Crystal	System	Theory	Remark	Shortest edge of the pseudocubic cell [Å]	Middle edge of the pseudocubic cell [Å]	Longest edge of the pseudocubic cell [Å]
antipolar Pbca polymorph of ZrO$_2$ co-substituted with yttrium (6.25% of metal sites) and cerium (3.12% of metal sites) and compensated by oxygen vacancies (1.56% of oxygen sites)	σ = 0, single SQS configuration, Zr$_{29}$Y$_2$CeO$_{63}$	DFT-PBEsol	-	5.059	5.118	5.264
tetragonal P42/nmc Hf$_{0.5}$Zr$_{0.5}$O$_2$ with Y and Ta substituting 12.5% and 12.5% of the cations, respectively	σ = 0, single SQS configuration, Hf$_{12}$Zr$_{12}$Y$_4$Ta$_4$O$_{64}$	r2SCAN+rVV10	not checked against measurements	5.095	5.106	5.185
tetragonal (P42/nmc) ZrO$_2$:Cd with Cd at a cation-site fraction of 9.38% and compensating V_O at an O-site fraction of 4.69%	σ = 0, single SQS configuration, Zr$_{29}$Cd$_3$O$_{61}$	DFT-HSE06	not checked against measurements; the tetragonal cell is distorted, and is tetragonal only on average	5.094	5.123	5.141
monoclinic Hf$_{0.5}$Zr$_{0.5}$O$_2$, space group P21/c, doped with magnesium (6.25% of cation sites) and containing 3.12% compensating oxygen vacancies	coherent with the (111) plane of the polar phase at +2% biaxial strain, in its own most stable orientation, one SQS supercell (Hf$_{15}$Zr$_{15}$Mg$_2$O$_{62}$)	DFT-PBEsol	not checked against measurements	4.956	5.123	5.289
tetragonal (P42/nmc) ZrO2 with Gd on 12.5% of the cation sites and F on 6.25% of the anion sites	stress-free, one quasi-random Zr28Gd4O60F4 cell	DFT-HSE06	not checked against measurements; the tetragonal cell is distorted, and is tetragonal only on average	5.138	5.138	5.242
centrosymmetric orthorhombic HfO$_2$ (Pbcn)	polar-phase (101) in-plane lattice, ε$_∥$ = +2%, this phase in its lowest-energy epitaxial orientation	DFT-r2SCAN	not checked against measurements	4.952	5.130	5.669
m-phase Hf$_{0.5}$Zr$_{0.5}$O$_2$ (P21/c), Y dopant at 6.25% of cation sites, O vacancies at 1.56% (charge-compensating) and 3.12% (uncompensated) of O sites	σ = 0, single SQS configuration, Hf$_{15}$Zr$_{15}$Y$_2$O$_{61}$	DFT (LDA)	not checked against measurements; only r2SCAN+rVV10 found the lowest electronic state	5.093	5.166	5.239
tetragonal-phase ZrO$_2$ with space group P42/nmc	polar-phase (011) in-plane lattice, ε$_∥$ = -2%, this phase in its lowest-energy epitaxial orientation	DFT-r2SCAN	not checked against measurements	5.076	5.076	5.180
tetragonal (P42/nmc) ZrO$_2$:Al with Al at a cation-site fraction of 6.25% and compensating V_O at an O-site fraction of 1.56%	coherent with the (111) plane of the polar phase at 0% biaxial strain, in its own most stable orientation, one SQS supercell (Zr$_{30}$Al$_2$O$_{63}$)	DFT (LDA)	not checked against measurements	5.016	5.025	5.122
tetragonal (P42/nmc) ZrO2 with Sr on 3.12% of the cation sites and compensating vacancies on 1.56% of the O sites	clamped to the polar phase's (111) plane at -2% biaxial strain, in its own lowest orientation, one quasi-random Zr31SrO63 cell	DFT-r2SCAN	not checked against measurements; the tetragonal cell has distorted in this method	5.112	5.117	5.249
antipolar orthorhombic (Pbca) HfO2 with Co on 6.25% of the cation sites and compensating vacancies on 3.12% of the O sites	stress-free, one quasi-random Hf30Co2O62 cell	r2SCAN+rVV10	not checked against measurements	4.980	5.066	5.208
antipolar orthorhombic Pbca HfO$_2$ with 6.25% uncompensated O vacancies on the O sites	Hf$_{32}$O$_{60}$ supercell, cell shape and volume relaxed to zero stress	DFT-PBEsol	not checked against measurements	4.983	5.002	5.225
monoclinic ZrO$_2$, space group P21/c, doped with gadolinium (6.25% of cation sites) and containing 1.56% compensating oxygen vacancies	coherent with the (111) plane of the polar phase at +1% biaxial strain, in its own most stable orientation, one SQS supercell (Zr$_{30}$Gd$_2$O$_{63}$)	DFT-r2SCAN	not checked against measurements	5.006	5.146	5.340
monoclinic (P21/c) HfO2 with Y on 6.25% of the cation sites and compensating vacancies on 1.56% of the O sites	clamped to the polar phase's (111) plane at +2% biaxial strain, in its own lowest orientation, one quasi-random Hf30Y2O63 cell	DFT-r2SCAN	not checked against measurements	4.972	5.136	5.321
t-phase (P42/nmc) Hf$_{0.5}$Zr$_{0.5}$O$_2$ with an uncompensated O-vacancy concentration of 3.12% of O sites	coherent with the (111) plane of the polar phase at 0% biaxial strain, in its own most stable orientation, one SQS supercell (Hf$_{16}$Zr$_{16}$O$_{62}$)	DFT-PBEsol	not checked against measurements	5.050	5.051	5.171
tetragonal (P42/nmc) HfO$_2$ doped with 25 at.% Ge (cation basis)	σ = 0, single SQS configuration, Hf$_{24}$Ge$_8$O$_{64}$	DFT-r2SCAN	not checked against measurements; the tetragonal cell is distorted, and is tetragonal only on average	4.948	5.012	5.300
monoclinic ZrO$_2$ of space group P21/c doped with La (6.25% of cation sites) and Y (6.25% of cation sites), compensated by vacancies on 3.12% of O sites	σ = 0, single SQS configuration, Zr$_{28}$La$_2$Y$_2$O$_{62}$	DFT-PBEsol	not checked against measurements	5.179	5.239	5.317
monoclinic HfO$_2$, space group P21/c, doped with scandium (12.5% of cation sites) and containing 3.12% compensating oxygen vacancies	coherent with the (001) plane of the polar phase at +2% biaxial strain, in its own most stable orientation, one SQS supercell (Hf$_{28}$Sc$_4$O$_{62}$)	r2SCAN+rVV10	not checked against measurements	5.122	5.130	5.309
antipolar orthorhombic (Pbca) HfO2 with Al on 6.25% of the cation sites and compensating vacancies on 1.56% of the O sites, with the dopants filling adjacent cation planes in turn, normal to the polar phase's b axis	stress-free, Hf30Al2O63 cell	DFT (LDA)	not checked against measurements	4.940	4.974	5.152
monoclinic (P21/c) HfO2 with Ba on 3.12% of the cation sites and compensating vacancies on 1.56% of the O sites	clamped to the polar phase's (111) plane at -2% biaxial strain, in its own lowest orientation, one quasi-random Hf31BaO63 cell	DFT-r2SCAN	not checked against measurements; the monoclinic phase is strongly distorted	5.063	5.150	5.373
tetragonal P42/nmc HfO$_2$ with La and W substituting 6.25% and 3.12% of the cations, respectively	σ = 0, single SQS configuration, Hf$_{29}$La$_2$WO$_{64}$	DFT (LDA)	not checked against measurements; the tetragonal cell is distorted, and is tetragonal only on average	5.068	5.085	5.088
tetragonal (P42/nmc) HfO$_2$:Er with Er at a cation-site fraction of 6.25% and compensating V_O at an O-site fraction of 1.56%	coherent with the (111) plane of the polar phase at +2% biaxial strain, in its own most stable orientation, one SQS supercell (Hf$_{30}$Er$_2$O$_{63}$)	DFT-PBEsol	not checked against measurements; the tetragonal cell is distorted, and is tetragonal only on average	5.089	5.102	5.194
monoclinic HfO$_2$, space group P21/c, doped with gadolinium (6.25% of cation sites) and containing 1.56% compensating oxygen vacancies	coherent with the (001) plane of the polar phase at +2% biaxial strain, in its own most stable orientation, one SQS supercell (Hf$_{30}$Gd$_2$O$_{63}$)	DFT-r2SCAN	not checked against measurements	5.150	5.164	5.372
antipolar Pbca phase of Hf$_{0.5}$Zr$_{0.5}$O$_2$ with Ga substituted on 6.25% of the cation sites and 1.56% of the O sites vacant for charge compensation	coherent with the (001) plane of the polar phase at +3% biaxial strain, in its own most stable orientation, one SQS supercell (Hf$_{15}$Zr$_{15}$Ga$_2$O$_{63}$)	DFT (LDA)	not checked against measurements	4.835	5.135	5.341